DFT results

| formula | system | theory | remark | result |
|---|---|---|---|---|
| GeH2(GeH3)-GeH3 as a germanium cluster model, Ge-Ge bond oxidized by H2O2(aq) with F⁻(aq) | 3 extra waters included explicitly, relative to the preassociated etchant at 1 M, single-step oxidation path | LC-ωPBE-D3(BJ)/SMD//B3LYP-D4 | this method missed its lab check; the change with temperature is unreliable; ωB97M-V's barriers for Ge and SiGe are far above those from measured etch rates | decadic logarithm of the Eyring–Polanyi rate per bond in s⁻¹ at 80 °C with the pre-formed etchant complex at 1 mol dm⁻³ -16.9 |
| the aqueous cleavage of the Ge-O bond of Ge(OH)-OGeOH (a cluster model of GeO) by F⁻ | 3 further explicit waters, etchant at 1 mol/L, associative path | ωB97M-V/C-PCM//B3LYP-D4 | this method missed its lab check; the change with temperature is unreliable; counts from a minimum that may not be reached | common logarithm of the transition-state theory (TST) rate per bond per second in 1 molar etchant at 80 °C 2.6 |